Simulation summary

Si(100)-(2×1), with one H on each dimer atom, surface Si atom (bonded to H and 2 Si, and to C of the adsorbate; 0.1 Å above the adsorbate-free surface's top heavy atom) beside reacted hexafluorobutadiene (split into C4F5 (on Si) and F (on Si)), coverage 0.85 per nm² | PBEsol ΔSCF on r2SCAN+rVV10 geometries (remark: its lab check passed, but had no case like this; other products may be lower) | Si 2p3/2 core-level binding energy (CLBE, from the surface's pre-adsorption vacuum level, aligned to one measured peak): 104.52 eV | binding energy offset of the silicon 2p3/2 photoemission peak from the substrate's own peak: 0.53 eV
dehydrated amorphous SiO$_2$ with strained, exposed Si sites and 1.4 free OH/nm², surface Si atom (bonded to 3 O, and to C of the adsorbate; 1.4 Å below the adsorbate-free surface's top heavy atom) beside reacted HfCp2Me2 (split into C11H13Hf (on O) and CH3 (on Si)), adsorbed at an areal density of 0.69/nm² | HSE06 ΔSCF on r2SCAN+rVV10 geometries (remark: its lab check passed, but had no case like this; one small patch, and a learned potential made the glass; the surface is metastable, as it has a lower form; other products may be lower) | Si 2p3/2 core-level binding energy (CLBE, from the surface's pre-adsorption vacuum level, aligned to one measured peak): 108.48 eV | binding energy offset of the silicon 2p3/2 photoemission peak from the substrate's own peak: -0.37 eV